Computed values

According to r²SCAN, YCoBC in P4/nmm has an imaginary part of the interband dielectric function at 3 eV of 9.6 and an imaginary part of the interband dielectric function at 5 eV of 5.4.

At the r²SCAN level, TbAl2 in Fd-3m shows an unscreened plasma frequency of 3.64 eV, an rms electron group velocity at E_F of 3.57 ×10⁵ m/s and a ρ_0 × λ of 16.8 ×10⁻¹⁶ Ω m².

At the r²SCAN level, ErPt₂Sn in P6₃/mmc shows a g(E_F) of 0.42 per eV per atom.

At the r²SCAN level, DyRhGe in Pnma shows a ρλ along the worst axis of 27.6 ×10⁻¹⁶ Ω m².

According to r²SCAN+U shifted to the HSE06 gap, CaFeV(P₂O₇)₂ in P1 has a long-wavelength index of refraction of 1.68, a high-frequency dielectric constant ε_∞ of 2.82, a n at 589 nm of 1.71, a long-wavelength birefringence of 0.043, a 589 nm birefringence of 0.051 and a constringence of 21.

At the r²SCAN level, SnGeSi2 in I-42d shows a band-gap shift per unit pressure of -17.4 meV/GPa, a theoretical band-gap deformation potential dE_g/d ln V of 1.27 eV, a theoretical rate of change of the minimum vertical gap with the natural logarithm of volume of 1.37 eV and a K of 72.8 GPa.

According to r²SCAN, Ta₃Fe in P2₁/m has a density of states at the Fermi level with spin-orbit coupling of 0.60 per eV per atom and an E_coh with spin-orbit coupling of 6.74 eV/atom.

According to HSE06, Y₄TeSe₅ in C2/m has a theoretical E_gap of 0.83 eV.

According to r²SCAN, KNd(SO₄)₂ in P2₁/c has a minimum sulfur–oxygen bond distance d_min of 1.44 Å, a minimum neodymium–oxygen bond distance d_min of 2.44 Å and a minimum potassium–oxygen bond distance d_min of 2.74 Å.

At the r²SCAN level, MnP-type platinum monogermanide in Pnma shows an imaginary part of the interband dielectric function at 3 eV of 16 and an imaginary part of the interband dielectric function at 5 eV of 11.

According to r²SCAN, Zr₅SiSb₂ in I4/mcm has a CIE 1976 lightness of 73, a CIELAB red-green coordinate a* of 4, a CIELAB yellow-blue coordinate b* of 2 and a chroma in the CIE L*a*b* colour space of 5.

According to r²SCAN, Zr2PdPtAl2 in P-6m2 has an Al 3p electron count per atom (filled states) of 2.3 and a DOS-weighted average of E − E_F over occupied Al 3p states of -3.07 eV.

At the r²SCAN+rVV10 level, Au₂TeS in Cm shows an Au 5d electron count per atom (filled states) of 9.5, a DOS-weighted average of E − E_F over occupied Au 5d states of -4.06 eV, a Te 5s electron count per atom (filled states) of 1.9, a DOS-weighted average of E − E_F over occupied Te 5s states of -11.66 eV, a Te 5p electron count per atom (filled states) of 4.2 and a DOS-weighted average of E − E_F over occupied Te 5p states of -3.38 eV.

At the r²SCAN level, RuIr₅Ga₄ in P4/mmm shows an absorptive part ε_2 of the interband dielectric function averaged from 800 to 2500 nm of 54.

According to r²SCAN, RbCrPuO₆ in P2₁ has a size of the spin moment per plutonium atom with spin-orbit interaction included of 2.25 μB.

At the r²SCAN level, Ta₂Rh₆B in Fm3̄m shows a bulk elastic modulus of 279 GPa.

According to r²SCAN, SrBe2(PO4)2 in P21/c has a V_zz(Sr) of 5.59 ×10²¹ V/m², an asymmetry parameter η of the Sr EFG tensor of 0.39, a size of the Sr NMR quadrupolar coupling C_Q of 41.2 MHz and a highest Sr NQR frequency of 6.78 MHz.

According to r²SCAN, FePd₅Zn₂ in Pbam has a volume per atom of 14.3 Å³ per atom.

According to r²SCAN, Mg₂NiIn₂ in Ibam has a formation enthalpy of -0.13 eV/atom.

According to r²SCAN, Ti₂RuIr in P4/mmm has a bulk elastic modulus of 237 GPa.

At the r²SCAN level, Sr₃TcN₃ in R3̄ shows an imaginary part of the interband dielectric function at 3 eV of 5.7 and an imaginary part of the interband dielectric function at 5 eV of 4.4.

At the r²SCAN with spin–orbit coupling level, Ac(CN₂)Cl in P2₁/m shows a SOC-induced valence-band spin splitting of 0.00 meV, a VB spin-splitting coefficient α of 0.00 eV Å, a conduction-band spin splitting of 0.00 meV and a spin-splitting parameter α of the conduction band of 0.00 eV Å.

At the r²SCAN level, SrGa in Pnma shows an imaginary part of the interband dielectric function at 0.5 eV of 33, an imaginary part of the interband dielectric function at 0.75 eV of 17, an imaginary part of the interband dielectric function at 1 eV of 15, an imaginary part of the interband dielectric function at 1.25 eV of 17, an imaginary part of the interband dielectric function at 1.5 eV of 17 and an imaginary part of the interband dielectric function at 2 eV of 15.

According to r²SCAN+rVV10, Y₆BiSb₃Te₂ in C2/m has a V_zz(Bi) of 3.32 ×10²¹ V/m², an asymmetry parameter η of the Bi EFG tensor of 0.22, a size of the Bi NMR quadrupolar coupling C_Q of 33.9 MHz, a highest Bi NQR frequency of 5.62 MHz, a V_zz(Te) of 1.04 ×10²¹ V/m² and an asymmetry parameter η of the Te EFG tensor of 0.32.